Computed values

Q: What does r2SCAN+rVV10 give for the Sr-ended strontium zirconate (010)/CuAu(101) interface?
A: The spacing is 2.69 Å.

Q: What does r2SCAN+rVV10 give for the lithium niobate (11−20)/rhodium(111) interface?
A: The spacing is 1.69 Å.

Task: estimate the r2SCAN+rVV10 result for the platinum silicide (011)/strontium(111) interface.
Answer: spacing 1.99 Å

Q: What does r2SCAN+rVV10 give for the yttrium orthovanadate (100)/copper(001) interface?
A: The spacing is 1.81 Å.

Task: estimate the r2SCAN+rVV10 result for Cu3Au(111) on SrO(001) (rock salt structure).
Answer: spacing 2.80 Å

Task: estimate the r2SCAN+rVV10 result for the zinc oxide (11−20)/iron(110) interface.
Answer: spacing 1.45 Å

Task: estimate the r2SCAN+rVV10 result for Li(110) on VC(110) (rock salt structure).
Answer: spacing 1.66 Å

Task: estimate the r2SCAN+rVV10 result for the TaN-ended ditantalum nitride (−12−11)/ruthenium aluminide (110) interface.
Answer: spacing 2.12 Å

Q: What does r2SCAN+rVV10 give for the hafnium carbide (110)/zirconium(0001) interface?
A: The spacing is 2.02 Å.

Q: What does r2SCAN+rVV10 give for the lanthanum oxide (0001)/rhodium(111) interface?
A: The spacing is 2.19 Å.

Q: What does r2SCAN+rVV10 give for the thorium dioxide (111)/titanium(0001) interface?
A: The spacing is 1.24 Å.

Task: estimate the r2SCAN+rVV10 result for the lanthanum indate (100)/silver(111) interface.
Answer: spacing 2.09 Å